Simulation summary

| formula | symmetry | system | theory | remark | result |
|---|---|---|---|---|---|
| Mg4Pd6SbAs | C2/m | - | DFT-LDA | doubtful: it includes the strain energy of another functional's geometry | ΔE<sub>mix</sub> vs. P-3m1 Mg<sub>2</sub>Pd<sub>3</sub>Sb and P-3m1 Mg<sub>2</sub>Pd<sub>3</sub>As 0.608 meV per atom |
| intermetallic RuCoAl | Cmcm, orthorhombic | +1.6% equibiaxial strain in (001), other strain components zero | DFT (PBEsol) | without LO-TO splitting | highest phonon wavenumber at q = 0 (without LO–TO splitting) 404 1/cm |
| In<sub>4</sub>NP<sub>2</sub>Sb | P3m1, trigonal | - | HSE06 hybrid DFT | - | lowest optical phonon frequency at Γ (imaginary shown as negative) 32.22 1/cm |
| intermetallic NbPt<sub>3</sub> | Pm-3m, cubic | - | r2SCAN meta-GGA | - | electronic density of states near the Fermi level (within about 0.2 eV) 1.294 states/eV per atom; average Fermi velocity 2.608 10⁵ m/s; Voigt–Reuss–Hill shear modulus 76.64 GPa; Hill Young's modulus E<sub>H</sub> 210.1 GPa; elastic tensor component C<sub>11</sub> 363.9 GPa; elastic tensor component C<sub>12</sub> 224.5 GPa |
| gallium aluminum nitride (GaAl<sub>2</sub>N<sub>3</sub>) | I-4m2, tetragonal | at a pressure of 6 GPa | r2SCAN meta-GGA | without LO-TO splitting | highest phonon wavenumber at q = 0 (without LO–TO splitting) 814 1/cm |
| Hf<sub>4</sub>Zr<sub>4</sub>SiGe<sub>3</sub> | I4mm, tetragonal | using the Zr<sub>4</sub>Ti<sub>4</sub>SiGe<sub>3</sub> cell parameters | PET-MAD-S 1.6 (machine-learned potential) | without LO-TO splitting | highest phonon wavenumber at q = 0 (without LO–TO splitting) 346 1/cm |
| CoPt2Ni | C2/m | - | r2SCAN meta-GGA | - | electronic density of states near the Fermi level (within about 0.4 eV) 0.815 states/eV per atom; spin polarization near the Fermi level -60.46 %; highest Γ-point phonon frequency of the simulation cell 252.4 1/cm; largest local spin magnetic moment μ<sub>spin</sub> 2.062 μ_B |
| In<sub>6</sub>Sb<sub>3</sub>Te<sub>2</sub>Se | C2/m, monoclinic | - | WC | - | electronic density of states near the Fermi level (within about 0.4 eV) 0.388 states/eV per atom |
| calcium tin fluoride (Ca<sub>3</sub>SnF<sub>2</sub>) | Cmcm, orthorhombic | -0.8% equibiaxial strain in (001) | r2SCAN meta-GGA | - | unit-cell edge length a 8.904 Å; length of lattice vector b 11.52 Å; lattice parameter c 5.289 Å; density ρ 3.391 g/cm^3; mean nearest-neighbor separation 2.449 Å; minimum first-shell distance around F 2.268 Å |
| intermetallic Co<sub>2</sub>Sn<sub>3</sub> | P-3m1, trigonal | - | AM05 | - | heat of formation -0.08 eV per atom |
| RbK2Ag3Sb2 (rubidium potassium silver antimonide) | R-3m | - | r2SCAN+D3(BJ) | - | mean atomic volume 30.7 A^3/atom |
| Rh<sub>2</sub>Zr<sub>2</sub>AsP | P-4m2, tetragonal | - | RPA@r2SCAN | - | ΔE<sub>mix</sub> vs. F-43m ZrRhAs and F-43m ZrRhP 5.434 meV per atom |